trigonal BiPtSbO6 [No. 163] | r2SCAN+rVV10 | volume 13 Å³ per atom